First-principles data

compound, space group, case, method, result
Ti6CO2, P-31m, -, PBEsol+DMFT, largest local d moment surviving at long times in the paramagnet 0.137 μB; maximum equal-time d-shell moment 1.592 μB; quasi-particle mass in units of the bare band mass 1.221
C4H8N2O3, P2_1, under 2 GPa, rVV10, electron effective mass 3.41 m₀
CoPd, R-3m, under 6 GPa, GGA-PBEsol, V/N 12.4 Å^3/atom
MgPbSSe, P-6m2, -0.8% biaxial strain in the (0001) plane, GGA-PBEsol, strain energy per atom 1.041 meV per atom; average in-plane stress (σ_xx + σ_yy)/2 (tensile > 0) -0.875 GPa